Calculated properties

| compound | symmetry | system | theory | result |
|---|---|---|---|---|
| Ti3La4O12 | R-3, No. 148 | V_{Ti}^×, site 6c at 0 0 0.42, Ti-rich | DFT (r2SCAN) | formation energy before geometry optimization 16.84 eV; total moment difference (final − initial) 2 μB |
| auricupride (AuCu3) | - | V_{Au}^×, Au-rich | DFT (r2SCAN) | formation energy before geometry optimization 1.80 eV |
| Ni3Ca3Si2 | Pnma, No. 62 | V_{Ca}^×, site 4c at 0.14 0.25 0.43, Ca-rich | DFT (r2SCAN) | formation energy before geometry optimization 2.33 eV |
| In4Te3 | Pnnm, No. 58 | V_{Te}^×, site 4g at 0.36 0.78 0, Te-rich | r2SCAN+rVV10 | formation energy before geometry optimization 2.74 eV |
| Bi2Sr2O7 | Imma, No. 74 | V_{Bi}^×, site 4b at 0 0 0.5, Bi-rich | DFT (r2SCAN) | formation energy before geometry optimization 12.23 eV |
| MnNb3Se6 | P6322 | neutral Nb vacancy, site 4f at 1/3 2/3 0.0, Nb-rich | DFT (r2SCAN) | formation energy before geometry optimization 4.58 eV |
| CaGeO3 wollastonite | - | V_{Ge}^×, site 2i at 0.45 0.77 0.09, Ge-rich | DFT (r2SCAN) | formation energy before geometry optimization 12.26 eV; total moment difference (final − initial) 2 μB |
| BaSrTa2O7 | Immm | neutral Ba vacancy, Ba-rich | DFT (r2SCAN) | formation energy before geometry optimization 11.32 eV |
| Sr10P6O24S | P-3, No. 147 | V_{S}^×, S-rich | DFT (r2SCAN) | formation energy before geometry optimization 4.93 eV; total moment difference (final − initial) 0.0 μB |
| InGaN2 | I-42d | neutral Ga vacancy, Ga-rich | DFT (r2SCAN) | formation energy before geometry optimization 8.22 eV |
| Zn4Cu2Sr9O14 | C2/m, No. 12 | V_{Zn}^×, site 4i at 0.39 0 0.8, Zn-rich | DFT (r2SCAN) | formation energy before geometry optimization 5.83 eV |
| La2Si2O7 | P1 | neutral Si vacancy, site 1a at 0.58 0.44 0.36, Si-rich | DFT (r2SCAN) | formation energy before geometry optimization 15.47 eV; total moment difference (final − initial) 2 μB |
| CrV2S4 | C2/m | neutral V vacancy, V-rich | DFT (r2SCAN) | formation energy before geometry optimization 3.45 eV |
| Cr4InCuSe8 | F-43m, No. 216 | V_{Cr}^×, Cr-rich | DFT (r2SCAN) | formation energy before geometry optimization 3.89 eV |
| VPt3 | Pm-3m | neutral Pt vacancy, Pt-rich | DFT (r2SCAN) | formation energy before geometry optimization 2.14 eV |
| BiSrS2F | P4/nmm, No. 129 | V_{Sr}^×, Sr-rich | r2SCAN+rVV10 | formation energy before geometry optimization 10.38 eV |
| AgGaO2 | Pna21 | neutral Ga vacancy, Ga-rich | DFT (r2SCAN) | formation energy before geometry optimization 9.81 eV |
| Ru2MgSc3 | P4/mmm, No. 123 | V_{Sc}^×, site 2g at 0 0 0.29, Sc-rich | DFT (r2SCAN) | formation energy before geometry optimization 3.60 eV |
| melilite-type ZnSr2Ge2O7 | - | V_{Ge}^×, Ge-rich | DFT (r2SCAN) | formation energy before geometry optimization 11.60 eV |
| Ca2InN | Cmcm | neutral Ca vacancy, site 4c at 0 0.28 0.25, Ca-rich | DFT (r2SCAN) | formation energy before geometry optimization 5.77 eV |
| Y5Si2Bi | I4/mcm, No. 140 | V_{Bi}^×, Bi-rich | DFT (r2SCAN) | formation energy before geometry optimization 4.12 eV |
| Ni2CaSi | P6_3/mmc, No. 194 | V_{Si}^×, Si-rich | DFT (r2SCAN) | formation energy before geometry optimization 3.78 eV |
| Heusler SnPd2Sc | - | V_{Sn}^×, Sn-rich | DFT (r2SCAN) | formation energy before geometry optimization 2.66 eV |
| Al3GaO6 | P-1, No. 2 | V_{Ga}^×, Ga-rich | DFT (r2SCAN) | formation energy before geometry optimization 10.35 eV |
| C15 Mg2Gd | - | V_{Gd}^×, Gd-rich | DFT (r2SCAN) | formation energy before geometry optimization 2.08 eV |
| TiHfO4 | P1, No. 1 | V_{Ti}^×, site 1a at 0.0 0.38 0.24, Ti-rich | DFT (r2SCAN) | formation energy before geometry optimization 17.53 eV; total moment difference (final − initial) 2 μB |
| Ba2Si3O8 | P2_1, No. 4 | V_{Si}^×, site 2a at 0.15 0.93 0.89, Si-rich | DFT (r2SCAN) | formation energy before geometry optimization 15.57 eV; total moment difference (final − initial) 2 μB |
| SnZn2Sc | P4/mmm, No. 123 | V_{Sn}^×, Sn-rich | DFT (r2SCAN) | formation energy before geometry optimization 2.19 eV |
| MoCa3O6 | R-3, No. 148 | V_{Mo}^×, site 3a at 0 0 0, Mo-rich | DFT (r2SCAN) | formation energy before geometry optimization 18.29 eV |
| L21 AlHfPd2 | - | V_{Al}^×, Al-rich | DFT (r2SCAN) | formation energy before geometry optimization 2.52 eV |
| Cr5ZrP3 | P2_1/m, No. 11 | V_{Zr}^×, Zr-rich | DFT (r2SCAN) | formation energy before geometry optimization 3.75 eV |
| BaSiB2Se6 | P1, No. 1 | V_{Si}^×, Si-rich | DFT (r2SCAN) | formation energy before geometry optimization 4.78 eV |